Computed values

Ta2AsP (Imm2), (100) surface, 8.4 Å film; GGA-PBEsol; avg. NN distance r<sub>NN</sub>: 2.486 Å; distance between the top and bottom atomic planes of the slab: 7.049 Å; minimum atomic pair distance r<sub>min</sub>: 2.350 Å
LuNi<sub>2</sub>B<sub>2</sub>C(100) (I4/mmm), thickness t = 7.0 Å; GGA-PBE; avg. NN distance r<sub>NN</sub>: 1.826 Å; distance between the top and bottom atomic planes of the slab: 5.420 Å; minimum atomic pair distance r<sub>min</sub>: 1.456 Å
SnTe5, sheet; GGA-PBE; avg. NN distance r<sub>NN</sub>: 2.955 Å; height difference Δz between the highest and lowest atoms: 9.850 Å; lattice parameter a: 4.208 Å; cell parameter along the b axis: 12.33 Å; mean interatomic distance between tin and its 8 nearest neighbouring atoms: 3.473 Å
PtNiGeSi(100) (Pmn2<sub>1</sub>), thickness t = 5.2 Å; GGA-PBEsol; avg. NN distance r<sub>NN</sub>: 2.319 Å; distance between the top and bottom atomic planes of the slab: 3.558 Å; minimum atomic pair distance r<sub>min</sub>: 2.231 Å
WGeSi(100) (I4mm), thickness t = 4.9 Å; GGA-PBE; avg. NN distance r<sub>NN</sub>: 2.525 Å; distance between the top and bottom atomic planes of the slab: 3.634 Å; minimum atomic pair distance r<sub>min</sub>: 2.421 Å
ThCd<sub>3</sub>, slab cut parallel to the (0001) plane, approximately 10 Å thick, with Hg on the outermost Cd sites; GGA-PBEsol; avg. NN distance r<sub>NN</sub>: 3.020 Å; height difference Δz between the highest and lowest atoms: 7.403 Å; first-neighbor distance from a substitutional site to the film's host atoms: 3.100 Å
ordered HfS<sub>0.5</sub>Se<sub>1.5</sub> (Pm), two-dimensional crystal, N = 3 layers; r2SCAN+D3(BJ); avg. NN distance r<sub>NN</sub>: 2.598 Å; height difference Δz between the highest and lowest atoms: 15.48 Å; average spacing between adjacent layers: 6.161 Å
InGaSb2 (P3m1), (11-20) surface, 6.7 Å film; GGA-PBEsol; avg. NN distance r<sub>NN</sub>: 2.687 Å; distance between the top and bottom atomic planes of the slab: 5.109 Å; minimum atomic pair distance r<sub>min</sub>: 2.622 Å
Si<sub>3</sub>C(100) (Pmn2<sub>1</sub>), thickness t = 10.0 Å; GGA-PBEsol; avg. NN distance r<sub>NN</sub>: 1.864 Å; distance between the top and bottom atomic planes of the slab: 8.307 Å; minimum atomic pair distance r<sub>min</sub>: 1.781 Å
1T-PdTe<sub>2</sub>(10-10), thickness t = 17.7 Å; GGA-PBE; avg. NN distance r<sub>NN</sub>: 2.686 Å; distance between the top and bottom atomic planes of the slab: 16.46 Å; minimum atomic pair distance r<sub>min</sub>: 2.674 Å
V2CO (R-3m), (11-20) surface, 7.3 Å film; GGA-PBEsol; avg. NN distance r<sub>NN</sub>: 1.965 Å; distance between the top and bottom atomic planes of the slab: 6.155 Å; minimum atomic pair distance r<sub>min</sub>: 1.917 Å
beta-Ga<sub>2</sub>O<sub>3</sub>(100) (C2/m), thickness t = 18.2 Å; GGA-PBE; avg. NN distance r<sub>NN</sub>: 1.886 Å; distance between the top and bottom atomic planes of the slab: 16.23 Å; minimum atomic pair distance r<sub>min</sub>: 1.848 Å
Sc2BiO4Br, (101) film, about 7 Å thick (on the ordered crystal's own axes), with S for the outermost O; GGA-PBEsol; avg. NN distance r<sub>NN</sub>: 2.120 Å; height difference Δz between the highest and lowest atoms: 8.470 Å; first-neighbor distance from a substitutional site to the film's host atoms: 2.416 Å
PtSSe (P2<sub>1</sub>/m), two-dimensional crystal, N = 2 layers; PBE+D3(BJ); avg. NN distance r<sub>NN</sub>: 2.434 Å; height difference Δz between the highest and lowest atoms: 7.548 Å; average spacing between adjacent layers: 4.913 Å
BiSbSeTe<sub>2</sub> (R3m), two-dimensional crystal, N = 2 layers; PBE+D3(BJ); avg. NN distance r<sub>NN</sub>: 3.008 Å; height difference Δz between the highest and lowest atoms: 17.05 Å; average spacing between adjacent layers: 9.894 Å
Na<sub>2</sub>Au<sub>2</sub>PbGe(010) (Cm), thickness t = 9.3 Å; GGA-PBE; avg. NN distance r<sub>NN</sub>: 2.763 Å; distance between the top and bottom atomic planes of the slab: 7.612 Å; minimum atomic pair distance r<sub>min</sub>: 2.519 Å